Simulation summary

formula & case & method & remark & initial-state O 1s binding-energy shift (relative to its element's mean in the defect-free film) [eV] & initial-state O 1s binding-energy shift (relative to the same atom without the defect) [eV] \\
\hline
underdense amorphous InGaZnO₄ of density 4.75 g/cm³ & O atom (neighbours Ga at 1.92 Å (which has 4 O), In at 2.04 Å (5 O), In at 2.08 Å (4 O); 2.49 Å from the defect) at an O vacancy holding one H (charge -1; as H on metal; the missing O was bonded to 1 In, 1 Ga and 2 Zn; nearest metals Zn at 1.7 Å, Ga at 2.0 Å, Zn at 2.3 Å, In at 2.5 Å and Zn at 3.2 Å) & DFT (r2SCAN) & not checked against measurements; a learned potential made the glass; it may ionize in a larger cell; metals trap two of the electrons, and in HSE06 such forms are almost never as stable as charge +1; without the cell's charged background, about 0.2 eV higher per unit of positive charge; with the core hole its sign may differ & -0.21 & -0.78 \\